[rVV10] MnO8Pt3 (space group R-3m, No. 166), freestanding sheet, thickness of 2 layers (remark: not the ground state): conduction band minimum below the vacuum level = 6.4 eV
[BEEF-vdW] MoNi5Pt6 (space group Cmmm, No. 65), Ga_Pt (next to 2 Mo, 6 Ni and 4 Pt), 1-in-18 replacement (remark: doubtful: it includes the strain energy of another functional's geometry): substitution energy E_sub = -0.7 eV
[optB88-vdW] Ti5Nb3CN7 (space group Cm), Bi substituting for Ti (site 3 of 4), 1 in 10: N(E) within ~0.4 eV of EF = 0.394 states/eV per atom
[LAK] HfSe4Te (space group P2/m, No. 10): electron effective mass m* = 0.20 mₑ
[r2SCAN meta-GGA] La2W3O12 (space group C2/c): average distance from La to its 8 nearest neighbors = 2.513 Å
[MN15] AlB3N4 (space group P-43m), neutral B vacancy, 32-atom cell: computed maximum gap around the Fermi energy = 2.560 eV, computed highest occupied to lowest unoccupied eigenvalue gap = 2.529 eV, total spin moment ms of the cell = 2.999 μ_B, largest local spin magnetic moment μ_spin = 0.464 μ_B
[r2SCAN meta-GGA] InTi8 (space group I4/mmm, No. 139), (100) face, 8.9 Å thick: average nearest-neighbor distance = 2.820 Å, geometric slab thickness excluding atomic radii = 7.198 Å, shortest interatomic contact = 2.763 Å
[PET-OMat-S (machine-learned potential)] Ge4La3Pd4 (space group C2/m, No. 12), Ga_Ge (5-fold site), 1-in-12 replacement: substitution energy E_sub = 0.1 eV
[DFT (PBEsol)] Hf3AuCu2Zn3 (space group P-62m), (10-10) surface, 6.0 Å film: surface energy = 2.4 J m⁻²
[HSE06+D3] MgO4Sn3 (space group C2/m, No. 12), freestanding sheet, 1-layer-thick film: computed Eg (direct) = 3.130 eV
[MACE-MPA-0 (machine-learned potential)] Al4CoRuSc3 (space group P-6, No. 174): bulk modulus B0 = 108 GPa
[DFT (PBEsol)] Fe4Mo (space group I4/mmm, No. 139), (001) face, 14.5 Å thick: N(E) within ~0.2 eV of EF = 1.008 states/eV per atom, spin polarization around the Fermi energy = -16.95 %, largest local spin magnetic moment μ_spin = 2.911 μ_B
[WC] rutile O2V, (101) face, 7.2 Å thick: N(E) within ~0.2 eV of EF = 0.254 states/eV per atom, spin polarization around the Fermi energy = 95.72 %, largest local spin magnetic moment μ_spin = 1.633 μ_B
[DFT-LDA] AuBi6Pd (space group R-3, No. 148): N(E) within ~0.2 eV of EF = 0.522 states/eV per atom
[r2SCAN meta-GGA] Ti2MnSe4S2 (space group C2/m) (remark: doubtful: it includes the strain energy of another functional's geometry): ΔH_mix relative to Ti2MnSe6 (C2/m) and Ti2MnS6 (C2/m) = -2.383 meV/atom
[HISS+SOC] ClCuSe2 (space group P2_1/c, No. 14), freestanding sheet, thickness of 5 layers: conduction band minimum below the vacuum level = 4.9 eV